{"compound": "Cu3AsSe4", "space_group": "P-43m", "system": "-2% strain applied along the [001] axis", "method": "DFT-PBEsol", "calculated band gap [eV]": 0.00, "measured": "unstrained Cu3AsSe4 (I-42m): band gap = 0.88 eV (298 K)"}
{"compound": "HfSnPtS6", "space_group": "P-31c", "method": "rev-vdW-DF2", "formation energy [eV/atom]": -0.84}
{"compound": "Pb4CdS4Se", "space_group": "R3m", "method": "DFT (LDA)", "remark": "doubtful: it includes the strain energy of another functional's geometry", "formation energy [eV/atom]": -0.70}
{"compound": "BaPb6", "space_group": "Cmcm", "method": "HSEsol", "volume [Å³/atom]": 35.6}
{"compound": "WCo4Ti5", "space_group": "P4/mmm", "method": "DFT (r2SCAN)", "remark": "doubtful: two programs disagree under PBEsol", "refractive index at 589 nm": 3.811, "extinction coefficient at 589 nm": 2.976, "extinction coefficient at 193 nm": 2.470}
{"compound": "BeZnSiGeAs4", "space_group": "P1", "method": "PBEsol+D3(BJ)", "remark": "doubtful: it includes the strain energy of another functional's geometry", "formation energy [eV/atom]": -0.11}
{"compound": "YRu2NiGa4", "space_group": "R-3m", "method": "DFT (r2SCAN)", "calculated band gap [eV]": 0.00}
{"compound": "Mo3Pt5", "space_group": "Pmm2", "method": "DFT-PBEsol", "density of states within about 0.2 eV of the Fermi level [states/eV per atom]": 0.887}